crystal; case; theory; remark; result
tetragonal P42/nmc ZrO2 with Sn substituting 3.12% of the cations; zero stress, one Zr31SnO64 special quasirandom structure (SQS); HSE06 on r2SCAN+rVV10 geometries; not checked against measurements; calculated bandgap energy (counting any defect levels) 5.75 eV
polar orthorhombic HfO2 with Ti substituting for 18.8% of the cations; no applied stress, Hf26Ti6O64 quasirandom supercell (one configuration), homogeneous reversal via polar-spacer layer interchange; HSE06 on r2SCAN+rVV10 geometries; -; calculated bandgap energy (at the transition state) 4.80 eV
wurtzite AlN containing 8.33 at.% gadolinium relative to total cations; (0001) layer biaxially strained by +2%, one Al44Gd4N48 quasirandom cell, no configurational averaging; HSE06 on r2SCAN+rVV10 geometries; "this method missed its lab check; 4f levels left out"; calculated bandgap energy (counting any defect levels) 4.68 eV
wurtzite AlN with Ga on 8.33% of the cation sites and Gd on 8.33% of the cation sites; stress-free, one quasi-random Al40Ga4Gd4N48 cell; r2SCAN+rVV10; "the same calculation in HSE06 missed its lab check; 4f levels left out"; calculated bandgap energy (counting any defect levels) 3.76 eV
polar orthorhombic (space group No. 29) ZrO2 co-substituted with Gd (6.25% of cation sites) and Ti (3.12% of cation sites) plus compensating O-site vacancies (1.56% of O sites); zero stress, one Zr29Gd2TiO63 special quasirandom structure (SQS); HSE06 on r2SCAN+rVV10 geometries; "not checked against measurements; 4f levels left out"; calculated bandgap energy (counting any defect levels) 4.39 eV
rutile-structured TiO2 with 2 lutetium substituted for titanium and 1 missing oxygen atom per 12 formula units; most stable configuration found, stress-free, Pm symmetry; HSE06 on r2SCAN+rVV10 geometries; "not checked against measurements; the rutile cell can't hold a distortion that may lower it; 4f levels left out"; calculated bandgap energy 3.58 eV
polar orthorhombic (Pca21) ZrO2 with Zn on 3.12% of the cation sites and Mo on 3.12% of the cation sites; zero stress, one Zr30ZnMoO64 special quasirandom structure (SQS); r2SCAN+rVV10; not checked against measurements; calculated bandgap energy (counting any defect levels) 2.11 eV
polar orthorhombic (space group No. 29) HfO2 co-substituted with La (6.25% of cation sites) and Y (6.25% of cation sites) plus compensating O-site vacancies (3.12% of O sites); zero stress, one Hf28La2Y2O62 special quasirandom structure (SQS); r2SCAN+rVV10; not checked against measurements; calculated bandgap energy (counting any defect levels) 4.31 eV
wurtzite GaN containing 16.7 at.% dysprosium relative to total cations; zero stress, single Ga40Dy8N48 SQS, homogeneous polarization switching via the nonpolar h-BN-like phase; HSE06 on r2SCAN+rVV10 geometries; 4f levels left out; calculated bandgap energy (at the transition state) 2.31 eV
iron-doped tetragonal Hf0.5Zr0.5O2 (space group P42/nmc) with Fe on 12.5% of its cation sites and compensating vacancies on 3.12% of its O sites; zero stress, one Hf14Zr14Fe4O62 special quasirandom structure (SQS); HSE; "not checked against measurements; the tetragonal cell is distorted, and is tetragonal only on average"; calculated bandgap energy (counting any defect levels) 3.71 eV
1L SnSe2 on 1L ZrSe2 in parallel orientation with AbC BcA registry; stacking written from the bottom layer up, anion sites capitalized, lattice mismatch fully accommodated by strain; HSE06 on r2SCAN+rVV10 geometries; not checked against measurements; calculated bandgap energy 1.09 eV
rutile-phase TiO2; P21/c film, (101) orientation, in-plane lattice interpolated 25% from unstrained toward RhO2; HSE06 on r2SCAN+rVV10 geometries; not checked against measurements; calculated bandgap energy 3.41 eV